Simulation summary

CrH₆Na₃ (C2/m), (001) biaxial strain, ε = -1.5% by DFT (r2SCAN) → net spin moment 0.30 μB per atom
Ti3TaTl2C2 (P3m1) by PET-MAD-S 1.6 (machine-learned potential) → lowest optical phonon frequency at Γ (imaginary shown as negative) 31.23 cm-1
Mo2S2SeTe, sheet, +0.8% biaxial strain in its plane by MGGAC (remark: doubtful) → E_vac − E_CBM 4.75 eV
ordered Ga₀.₂₅Sc₀.₇₅N (Imm2) by hybrid DFT (HSE06) → calculated Eg^dir 2.370 eV
MgS₃TeZn₃ (P3m1) by DFT-PBEsol → ΔEf -0.80 eV atom⁻¹
CoIn₅Y (P4/mmm) by PBEsol+DMFT → largest persistent d-electron local moment in the paramagnet 0.126 Bohr magnetons, largest unscreened (instantaneous) d-shell local moment 1.384 Bohr magnetons, ratio of the quasiparticle effective mass to the band mass 1.172
CaB2F8 (P-3m1), +0.8% biaxial strain in the (0001) plane by r2SCAN+rVV10 → calculated band gap Eg 8.55 eV
CsAuMnTe2 (Cmme), spins 120° spiral by LDA+U → net spin moment 0.00 μB per atom
Ag₂CaGeS₃Se (P2₁) by optB88-vdW (remark: doubtful: it includes the strain energy of another functional's geometry) → ΔEf -0.81 eV atom⁻¹
CoPt₁₂Rh₃ (P4/mmm) by DFT-PBEsol → DOS within ~0.4 eV of EF 1.509 states/eV per atom, spin polarisation in the vicinity of the Fermi level -8.55 %, maximum local spin moment 1.994 Bohr magnetons
MgO₃V (R-3), ferromagnetic by r2SCAN+D3(BJ)-ATM → net spin moment 0.20 μB per atom
Nb₃Te₈V (P-6m2) by DFT-PBEsol (remark: doubtful: it includes the strain energy of another functional's geometry) → ΔEf -0.37 eV atom⁻¹
NbO₃Pb (Pm-3m) by MN15-L → DOS within ~0.2 eV of EF 0.362 states/eV per atom
CaMgSi₇Sr (P-4m2) by DFT-PBEsol → calculated band gap Eg 0.00 eV
AlCo2Cu4 (P1) by MACE-MPA-0 (machine-learned potential) → polycrystalline shear modulus in the Voigt-Reuss-Hill approximation 57.93 GPa, aggregate Young's modulus Y (VRH) 153.1 GPa, Poisson's ratio (Voigt–Reuss–Hill average) 0.321, polycrystalline longitudinal sound velocity 5.229 km s⁻¹, aggregate shear-wave velocity VS 2.685 km s⁻¹, Debye temperature (elastic) 393.5 K
MnNi₄Pd₃ (I4/mmm) by hybrid DFT (HSE06) → average volume per atom 13.6 Å3/atom